Computed values

Crystal	Symmetry	System	Theory	Remark	Result
gallium arsenide (GaAs)	-	V$_\text{Ga}$–Se$_\text{As}$	r²SCAN	-	(0/-) CTL above the VBM 0.11 eV; (-/2-) CTL above the VBM 0.34 eV
ordered SrSe$_{0.25}$S$_{0.75}$	C2/m	La$_\text{Sr}$, 4i site at (0.13, 0, 0.38), under the growth conditions most favorable for the defect	r2SCAN+rVV10 with HSE06 band edges	-	defect formation enthalpy with the Fermi energy at midgap -0.90 eV
SnMnCs$_{2}$Te$_{4}$	Fddd	(0 1 0) face, terminated by 2 Te over Cs$_{2}$MnSn, from the bulk band edges	r2SCAN+rVV10	-	E$_{vac}$ − E$_{VBM}$ 5.1 eV
Y2Mo4O15	P21/c	Mo on Y's site	r2SCAN with HSE06 band edges	further charges may be stable	ZPL position for electron capture by a center of charge +2 2.49 eV; reorganization energy for electron capture by the q = +2 defect 0.67 eV; average phonon energy for electron capture in charge state +2 90 meV; lower bound on the electron–phonon coupling strength (Huang–Rhys S) for electron capture at defect charge +2 7.4; classical electron capture barrier for charge state +2 1.25 eV; luminescence peak if a centre of charge +2 captures an electron radiatively 1.83 eV
BiGaPt$_{2}$Ti$_{2}$	I$\bar{4}$2d	(1 1 2) face, terminated by GaBi over Pt	r²SCAN	-	work function φ 4.7 eV
Ca3AlP3	Pnma	Al on P's site, site 4c at 0.04 0.25 0.35, in the growth that favours it most	r2SCAN with HSE06 band edges	-	defect formation enthalpy with the Fermi energy at midgap 1.95 eV
Cs5U2S4ICl8	Immm	neutral S vacancy, S-rich	r2SCAN+rVV10	-	unrelaxed E$_{form}$ 1.33 eV; variation of the total magnetic moment 0.0 μB
PtMnTeO$_{6}$	P$\bar{3}$1c	(0001) face, terminated by half a layer of Mn over 3 O	r2SCAN+U	-	occupied surface-state energy relative to the VBM 0.17 eV; mean in-plane tensile surface stress -2.2 N/m